Simulation summary

monoclinic Si3O6S (#8) by G0W0@r2SCAN, before the exciton => calculated G0W0 band gap without excitonic effects 4.20 eV
orthorhombic Ga2InN3 (#36) by G0W0@r2SCAN, before the exciton => calculated G0W0 band gap without excitonic effects 2.11 eV
tetragonal Tc2PdO8 (#81) by G0W0@r2SCAN, before the exciton => calculated G0W0 band gap without excitonic effects 3.00 eV
hexagonal Sn2LiKTe3 (#186) by G0W0@r2SCAN, before the exciton => calculated G0W0 band gap without excitonic effects 1.66 eV
monoclinic lutetium(III) oxide by G0W0@r2SCAN, before the exciton => calculated G0W0 band gap without excitonic effects 6.34 eV